Computed values

Compound & Space group & System & Method & Magnetization M [μ_B/atom] \\
\hline
Ti2CrCN2 & Immm & (010) surface, 8.3 Å film & r2SCAN+rVV10 & 0.45 \\
B$_{2}$C$_{2}$Sm & P4/mbm & - & r2SCAN meta-GGA & 1.12 \\
FeIr2Ga4 & C2/m & - & r2SCAN meta-GGA & 0.36 \\
Cu$_{3}$Ni$_{4}$Co & P3m1 & - & r2SCAN meta-GGA & 0.54 \\